First-principles data

At the r2SCAN+rVV10 level, Y2ThTe3 (space group P-6m2) shows a density of 7.32 g/cm³, an energy above competing phases of 33 meV/atom, a cohesive energy of 5.22 eV/atom and a states at Fermi level of 0.82 per eV per atom.
At the VASP (PBEsol) level, CdTe with 50% ZnTe, doped with 10^18.35 cm⁻³ As, grown at 950 °C with anion share 0.42 (remark: in holes, at the solubility limit) shows a log10 of the doping limit per cm³ of 19.95.
According to vdW-DF3-opt2, La₂SbCl₂ (space group P3̄m1, #164) has an energy of formation of -1.94 eV/atom.
At the DFT code (PBEsol) level, Al2O3: α-Al2O3 with 4 N added and 2 O removed, in charge state −2, structure 2a3b9c shows an energy from the start of -0.68 eV.